| crystal | symmetry | case | functional | remark | specific surface energy [J/m2] |
|---|---|---|---|---|---|
| BaZrF6(110) surface | Cmme, no. 67 | 12.6 Å thick film | MACE-MPA-0+D3(BJ) (machine-learned potential) | - | 0.51 |
| ordered PbS0.6Se0.4(110) surface | I4/mmm, no. 139 | 6.0 Å thick film | PBEsol | - | 0.18 |
| NiCu4 | I4/mmm | (101) surface, 5.0 Å film | r2SCAN+rVV10 | doubtful: it includes the strain energy of another functional's geometry | 2.33 |
| In2SeS | Pmn21 | (110) surface, 3.8 Å film | r2SCAN | - | 0.25 |
| CdZnGe2O6(001) surface | C2/c, no. 15 | 10.6 Å thick film | SevenNet-0 (machine-learned potential) | - | 0.90 |
| In6HgTe4 | P-1 | (110) surface, 12.1 Å film | r2SCAN | - | 0.22 |
| In3As2Sb(110) surface | Cmc21, no. 36 | 8.6 Å thick film | PBEsol | - | 0.42 |
| La3Pd6Zn2Al(10-10) surface | P-3m1, no. 164 | 14.7 Å thick film | HSEsol | doubtful: it includes the strain energy of another functional's geometry | 1.02 |
| Cs2AuCdO(010) surface | P21/m, no. 11 | 7.3 Å thick film | PBEsol | - | 0.31 |
| Ti2Pd2AlSb(110) surface | I-42d, no. 122 | 6.4 Å thick film | mBEEF | doubtful: it includes the strain energy of another functional's geometry | 1.70 |
| In2GaAs2Sb | I-4m2 | (100) surface, 4.3 Å film | PBEsol | - | 0.44 |
| Ge3Si2C(11-20) surface | P3m1, no. 156 | 3.7 Å thick film | PBEsol | - | 0.74 |
| CrRu2Zn(110) surface | P4/mmm, no. 123 | 8.1 Å thick film | HSE06 | doubtful: it includes the strain energy of another functional's geometry | 2.77 |
| BaMgAl2Si(010) surface | Imm2, no. 44 | 9.2 Å thick film | r2SCAN | - | 0.91 |
| MgY2Te4(110) surface | C2/m, no. 12 | 12.2 Å thick film | optB86b-vdW | doubtful: it includes the strain energy of another functional's geometry | 0.66 |
| Au5Zn4Ge(101) surface | P4/mmm, no. 123 | 6.3 Å thick film | vdW-DF | doubtful: it includes the strain energy of another functional's geometry | 0.95 |